DFT results

nickel monosilicide (space group Pnma), randomly placed W atoms on Ni sites, Ni-site fraction 24%, overall site fraction 12.0/100 by DFT (PBEsol) (remark: a cell changed shape, which a film might not allow) → typical spacing from one tungsten atom to the closest other tungsten atom 2.68 Å, typical distance d(W–Ni) to the closest Ni atom 2.73 Å, typical distance d(W–Si) to the closest Si atom 2.44 Å, typical spacing from one nickel atom to the closest other nickel atom 2.69 Å, typical distance d(Ni–Si) to the closest Si atom 2.29 Å, typical spacing from one silicon atom to the closest other silicon atom 2.58 Å
aluminum (space group Fm3̄m), randomly placed W atoms on Al sites, 5.8 for every 100 atomic sites of the perfect crystal by DFT (PBEsol) → typical spacing from one tungsten atom to the closest other tungsten atom 3.55 Å, typical distance d(W–Al) to the closest Al atom 2.73 Å, typical spacing from one aluminum atom to the closest other aluminum atom 2.76 Å